DFT results

Task: estimate the LAK on r²SCAN geometries result for an O atom (bonded to 1 In, 1 Ga and 2 Zn; 3.50 Å from the defect) at an O vacancy holding one H (charge -1; as H on metal; the missing O was bonded to 1 In, 1 Ga and 1 Zn; nearest metals Ga at 1.4 Å, In at 1.7 Å, Zn at 2.2 Å, Zn at 3.3 Å and In at 3.5 Å) in a-InGaZnO4 (remark: such values missed their lab check; a learned potential made the glass; metals trap two of the electrons, and in HSE06 such forms are almost never as stable as charge +1).
Answer: ¹⁷O quadrupole coupling C_Q (eQV_zz/h) 2.32 MHz